First-principles data

compound & space group & system & functional & result \\
\hline
antipolar orthorhombic (Pbca) ZrO2 with Mo on 6.25% of the cation sites and compensating vacancies on 3.12% of the cation sites & - & stress-free, one quasi-random Zr29Mo2O64 cell & r2SCAN+rVV10 & Bader charge of Mo (average) 2.83 e; Bader charge of Zr (average) 2.69 e; Bader charge of O (average) -1.31 e \\
HfO$_2$ in the antipolar Pbca phase with Mo substituting on 12.5% of cation sites and cation vacancies on 6.25% of cation sites compensating the charge & - & stress-free, one quasi-random Hf26Mo4O64 cell & r2SCAN+rVV10 & Bader charge of Mo (average) 2.82 e; Bader charge of Hf (average) 2.73 e; Bader charge of O (average) -1.28 e \\
random bcc W0.5Mo0.5 alloy & - & - & DFT-r2SCAN & average Bader charge on Mo 0.09 e; average Bader charge on W -0.09 e \\
non-polar orthorhombic (Pbcn) Hf$_{0.5}$Zr$_{0.5}$O$_2$ with Mo on 12.5% of the cation sites and charge-compensating vacancies on 6.25% of the cation sites & - & stress-free, one quasi-random Zr14Hf12Mo4O64 cell & r2SCAN+rVV10 & Bader charge of Mo (average) 2.87 e; Bader charge of Hf (average) 2.73 e; Bader charge of Zr (average) 2.68 e; Bader charge of O (average) -1.28 e \\
MoC & P-6m2 & - & DFT-r2SCAN & mean Bader charge on molybdenum 1.34 e; mean Bader charge on carbon -1.34 e \\
random bcc Mo0.5Nb0.5 alloy & - & - & DFT-r2SCAN & average Bader charge on Mo -0.36 e; average Bader charge on Nb 0.36 e \\